Compound, Space group, Case, Theory, Remark, Lattice thermal conductivity at 300 K for a defect concentration of 1 × 10²¹ cm⁻³ [W/m-K]
4H-SiC, P63mc, "Br on C's site, 4H polytype, hexagonal (h) C site, charge +3, no free-carrier scattering, averaged over directions", r²SCAN + T-matrix and Boltzmann transport, "this method missed its lab check on dopants that give free carriers; the defect's scattering is probably a little low; rough, as it's largely extrapolated to long waves", 64.4